crystal & space group & theory & bulk modulus B [GPa] \\
\hline
Ga₆CoLa & P4/mmm & r²SCAN & 92 \\
Fe₅Sc & F4̄3m & r²SCAN & 133 \\
Bi₃Y₄Se & Cmmm & r2SCAN+rVV10 & 65 \\
Pd₄Fe & I4/m & r²SCAN & 184 \\
Zn₂CoTi & Pmmn & r²SCAN & 129 \\
Ba2Bi2S5 & C2/m & r2SCAN+rVV10 & 53 \\
Mg₂₃Pr₆C & Fm3̄m & r²SCAN & 42 \\
PdNi₅ & Pmmn & r²SCAN & 208 \\
InMg₂CuS₄ & I4̄2m & r²SCAN & 66 \\
Ca2NiIr4P3 & P-4m2 & r²SCAN & 183 \\
In₄Ca & Imma & r²SCAN & 42 \\
TaCrBa₂O₆ & Fm3̄m & r2SCAN+U & 173 \\
Ti₄FeTe₈ & C2/m & r2SCAN+rVV10 & 46 \\
Al₆Ni₅ & Immm & r²SCAN & 158 \\
Sr3CrN3 & P63/m & r²SCAN & 53 \\
RhMgYSi₂ & C2/m & r²SCAN & 101 \\
Sc₁₀Si₃As₃ & P6̄2m & r²SCAN & 94 \\
Rh₆SrSi₄ & P6̄m2 & r²SCAN & 199 \\
delta-LaB₃O₆ & - & r²SCAN & 183 \\
WNb₂Ba₄O₁₂ & R3m & r²SCAN & 118 \\
NaLa2IrO6 & P21/c & r²SCAN & 114 \\
Ir₃Ti₂Zr & P4/mmm & r²SCAN & 226 \\
CaLa2BiO6 & R3 & r²SCAN & 96 \\
Li₂ThAs₂O₈ & P2₁/c & r²SCAN & 67 \\
C₂₀H₂₈Ag₂N₄O₁₀S₂ & P1̄ & r2SCAN+rVV10 & 17 \\
cubic Laves phase Ni₂Gd & - & r²SCAN & 125 \\
C₁₀H₄N₂S₆ & P1̄ & r2SCAN+rVV10 & 15 \\
La2Ni9Si & Cmmm & r²SCAN & 149 \\
Gd₂Ba₂Si₄O₁₃ & C2/c & r²SCAN & 89 \\
Ti₂Y₂O₅Te₂ & I4/mmm & r2SCAN+rVV10 & 61 \\
SnInIrCa & Cmc2₁ & r²SCAN & 82 \\
CrSbS₃ & Pnma & r2SCAN+rVV10 & 49 \\